r2SCAN gives Ca3AuIn3Si2 [P-62m] a V/N of 23.1 Å³/atom.
PBEsol predicts that Br at the Te position (4-fold site) in Pd3Te4 [C2/m] (sublattice concentration 1/16) has a ΔE_sub of 0.12 eV.
r2SCAN+rVV10 predicts that As at the Pb position (6-fold site) in tetragonal lead tetroxide (sublattice concentration 1/12) has a calculated largest energy gap near the Fermi level of 0.798 eV and a calculated HOMO-LUMO gap of 0.000 eV. Experiment gives undoped Pb3O4 (red lead, P42/mbc) a band gap of 2.14 eV.
r2SCAN gives the (001) surface plane of Ni8InSn2 [Immm] (slab thickness = 16.4 Å) a N(E) within ~0.2 eV of EF of 0.888 states/eV per atom.
HSE06 predicts that HfZr7S4 [Cmc2_1] (well-separated dopants) (remark: doubtful: it includes the strain energy of another functional's geometry) has a binding energy Eb of the defect pair (negative for attraction) of -0.002 eV.
LDA gives Te at the Se position in Zr5Pb3Se [P6_3/mcm] (sublattice concentration 1/4) a N(E) within ~0.4 eV of EF of 0.544 states/eV per atom.
HSE06 gives Al at the Cd position in cinnabar-type cadmium telluride [P3_121] (sublattice concentration 1/12) a calculated largest energy gap near the Fermi level of 0.752 eV and a calculated HOMO-LUMO gap of 0.000 eV. Experiment gives undoped CdTe (zinc blende, F-43m) a band gap of 1.5 eV.
r2SCAN+SOC predicts that W at the Ba position in trigonal barium disilicide [P-3m1] (sublattice concentration 1/9) has a N(E) within ~0.4 eV of EF of 0.443 states/eV per atom.